Formula & Case & Theory & Remark & Conversion energy ΔE_conv [eV] \\
\hline
clean α-Al₂O₃(0001) surface & reaction Al* + BCl3(g) → [1 B in Al's place]* + AlCl3(g) at a top Al atom (originally bonded to 3 O), simulation cell with a 1.37 nm² cross-section parallel to the surface & HSE06-D3(BJ)//r²SCAN+rVV10 & not checked against measurements & -1.45 \\
bare m-ZrO₂(1̄11) surface & reaction Zr* + WCl6(g) → [1 W in Zr's place, with 2 Cl adsorbed]* + ZrCl4(g) at a top Zr atom (originally bonded to 6 O), simulation cell with a 1.33 nm² cross-section parallel to the surface & RPBE//r²SCAN+rVV10 & not checked against measurements & -1.46 \\
bare m-HfO₂(1̄11) surface & reaction Hf* + SiF4(g) → [1 Si in Hf's place]* + HfF4(g) at a top Hf atom (originally bonded to 6 O), simulation cell with a 1.31 nm² cross-section parallel to the surface & ωB97M-V//r²SCAN+rVV10 & not checked against measurements & 2.63 \\
MgO(100) at zero adsorbate coverage & reaction Mg* + WCl6(g) → [1 W in Mg's place, with 4 Cl adsorbed]* + MgCl2(g) at a top Mg atom (originally bonded to 5 O), simulation cell with a 1.41 nm² cross-section parallel to the surface & ωB97M-V//r²SCAN+rVV10 & not checked against measurements & -2.57 \\
ZnO(101̄0) (wurtzite, P6_3mc, bare surface) & reaction Zn* + NbCl5(g) → [1 Nb in Zn's place, with 3 Cl adsorbed]* + ZnCl2(g) at a top Zn atom (originally bonded to 3 O), simulation cell with a 1.34 nm² cross-section parallel to the surface & RPBE//r²SCAN+rVV10 & not checked against measurements & -3.35 \\
bare bixbyite In2O3(111) & reaction In* + NbF5(g) → [1 Nb in In's place, with 2 F adsorbed]* + InF3(g) at a top In atom (originally bonded to 5 O), 1.78 nm² cell & RPBE//r²SCAN+rVV10 & not checked against measurements & 0.46 \\